Calculated properties

scalar-relativistic PBE0 predicts that an isolated pair of neutral Se and Pd atoms (lowest electronic state found, spin-unrestricted) (remark: unlike r2SCAN's) has a net unpaired electron count at an internuclear distance of 0.3 Å of 2, a net unpaired electron count at an internuclear distance of 0.4 Å of 0.00 and a net unpaired electron count at an internuclear distance of 1 Å of 0.00.

B3LYP-D4/C-PCM gives the first transition state in the aqueous cleavage of the B-O bond of BF2-OSi(OH)3 (a cluster model of borosilicate glass) by acid hydrolysis with H3O⁺ (3 further explicit waters, etchant at 1 mol/L, associative path; at this point: B-O forms and H transfer) a B–O distance to the leaving group of 1.339 Å and a modulus of the imaginary frequency ωi of 401 cm-1.

CCSD(T) with measured sublimation enthalpies predicts that the reaction MoCp(CO)2(NO)(g) + 3 HCOOH(g) → Mo(s) + HCN(g) + 9 CO(g) + 5 H2(g) has an enthalpy change of the reaction at 298 K of 4.80 eV.

PBEsol on rescaled r²SCAN geometries (VASP) gives substitutional Ge solute on the B site at a coherent (111) twin boundary in cubic boron monophosphide (BP) (space group F-43m) (a rotation twin, charge +1, relative to its site in the bulk on the polar fault's lower-energy side) (remark: not checked against measurements; uncertain by about 0.005 eV from the potential step across the fault) a relative energy of the site in a hexagonally stacked layer 1.0 Å from the fault centre towards the anion-terminated face of -0.083 eV and a segregation energy in a cubic-stacked layer 1.6 Å from the fault centre towards the cation face of 0.015 eV.